Simulation summary

* TaWGe2 (space group Pm): HSE K_0 190 GPa
* rhombohedral Sc₂SiGeTe₆ (space group R3): HSE06+D3(BJ) K_0 34 GPa
* ScCuSnS3 (space group P21/m): SevenNet-l3i5 (machine-learned potential) K_0 43 GPa
* monoclinic Ba₃SrPt₂I₂ (space group Pm): PET-MAD-S 1.6 (machine-learned potential) K_0 29 GPa